First-principles data

Crystal  Space group  Case  Theory  Remark  Density of states within about 0.2 eV of the Fermi level [states/eV per atom]
PtSb2  No. 164  (11-20) facet, slab thickness = 5.9 Å  GGA-PBE  -  0.547
Zn2Al3  -  (010)-oriented film, ~14 Å thick ({110} of the parent cubic lattice), outermost Al replaced by Sn  GGA-PBE  -  0.332
ordered Mo0.5W0.5Si2  No. 65  (100) facet, slab thickness = 9.0 Å  SCAN  -  0.409
PbSnSe2Te  R3m  sheet, 2 layers  rev-vdW-DF2  -  0.380
HfNb2CN2  P-3m1  (10-10) surface, 5.5 Å film  vdW-DF-C09  -  0.481
B2CTe  No. 160  2D sheet, 1 ML  rVV10  -  0.194
B1 HfC  -  (001) facet, slab thickness = 9.3 Å  GGA-PBE  -  0.140
Fe4Co  No. 166  (10-11) facet, slab thickness = 8.3 Å  GGA-PBEsol  doubtful  2.131
rock-salt TiN  Fm-3m  (001) surface, 8.4 Å film  GGA-PBE  -  0.555
Au3In  Pmmn  (100) surface, 9.4 Å film  WC  -  0.401
NbSiC2  No. 186  -  GGA-PBEsol  -  0.416
HfGe2  Cmcm  (001) surface, 7.5 Å film  vdW-DF  doubtful  0.363